1. TaNi5Cu2 (I4/mmm): DFT-r2SCAN D(E_F) with spin-orbit interaction 0.49 per eV per atom, atomisation energy per atom including spin-orbit effects 4.92 eV atom⁻¹
2. Rh4IrPt3 (C2/m, No. 12): DFT-r2SCAN D(E_F) with spin-orbit interaction 1.32 per eV per atom, atomisation energy per atom including spin-orbit effects 5.39 eV atom⁻¹
3. Ta5Nb6Rh (Cmmm, No. 65): DFT-r2SCAN D(E_F) with spin-orbit interaction 1.01 per eV per atom, atomisation energy per atom including spin-orbit effects 6.84 eV atom⁻¹
4. Nb3W (Fm-3m, No. 225): DFT-r2SCAN D(E_F) with spin-orbit interaction 1.07 per eV per atom, atomisation energy per atom including spin-orbit effects 6.68 eV atom⁻¹
5. SrPd3AgAu (P-6m2, No. 187): DFT-r2SCAN D(E_F) with spin-orbit interaction 0.39 per eV per atom
6. Ag2Au4Ga3 (Cmce): DFT-r2SCAN D(E_F) with spin-orbit interaction 0.32 per eV per atom
7. TaMo2Se6 (C2/m, No. 12): r2SCAN+rVV10 D(E_F) with spin-orbit interaction 0.15 per eV per atom
8. La6Ni2Ir (P21/c, No. 14): DFT-r2SCAN D(E_F) with spin-orbit interaction 0.92 per eV per atom, atomisation energy per atom including spin-orbit effects 4.61 eV atom⁻¹
9. HgVSeS (R3m, No. 160): r2SCAN+rVV10 D(E_F) with spin-orbit interaction 0.35 per eV per atom
10. Y2Ni3PtGa4 (P-4m2): DFT-r2SCAN D(E_F) with spin-orbit interaction 0.58 per eV per atom
11. PdAuZn (Cm, No. 8): DFT-r2SCAN D(E_F) with spin-orbit interaction 0.22 per eV per atom
12. Ca2Au3Al4Sn (P-4m2, No. 115): DFT-r2SCAN D(E_F) with spin-orbit interaction 0.38 per eV per atom
13. Sr2Ir4AlSi3 (P-4m2, No. 115): DFT-r2SCAN D(E_F) with spin-orbit interaction 0.38 per eV per atom
14. PtAu3Bi6 (P21/c): r2SCAN+rVV10 D(E_F) with spin-orbit interaction 0.46 per eV per atom
15. Sc2TaAl9 (P4/mmm, No. 123): DFT-r2SCAN D(E_F) with spin-orbit interaction 0.38 per eV per atom, atomisation energy per atom including spin-orbit effects 4.37 eV atom⁻¹
16. Mn2Au8Al (C2/m): DFT-r2SCAN D(E_F) with spin-orbit interaction 0.28 per eV per atom